First-principles data

trigonal SnO2 (P3121) by LDA → mass density 5.688 g cm⁻³, a-axis length 5.013 Å, c lattice constant 6.065 Å; vs lab value: SnO2 (tetragonal, P42/mnm): density 6950 kg/m³ (293 K)
rhombohedral InGaS3 (R3c), biaxial ε_∥ = +3%, (0001) plane by r2SCAN → a-axis length 6.578 Å, c lattice constant 16.81 Å, mass density 4.440 g cm⁻³, mean nearest-neighbour distance 2.443 Å, shortest Ga nearest-neighbour distance 2.402 Å, longest Ga–neighbour distance in the first coordination sphere 2.700 Å